First-principles data

| Formula | Case | Method | Remark | a [Å] | Unit-cell parameter c [Å] |
|---|---|---|---|---|---|
| Mg and Si co-doped wurtzite GaN (16.7% and 16.7% of cation sites, respectively) | (0001) film, -2% epitaxial strain, one Ga32Mg8Si8N48 SQS supercell | r²SCAN+rVV10 | not checked against measurements | 3.102 | 5.180 |